Simulation summary

* GaO$_3$PSe (P1): r2SCAN shifted to the HSE06 gap refractive index at 589 nm (at 27° from b) 1.71, refractive index at 589 nm (at 4° from a) 1.83, refractive index at 589 nm (nearly perpendicular to the ab plane) 2.00
* C$_8$H$_{20}$Br$_4$N$_2$Pb (P2$_1$/c): r2SCAN shifted to the HSE06 gap with spin–orbit coupling refractive index at 589 nm (nearly perpendicular to the bc plane) 1.90, refractive index at 589 nm (along b) 2.05, refractive index at 589 nm (at 3° from c) 2.05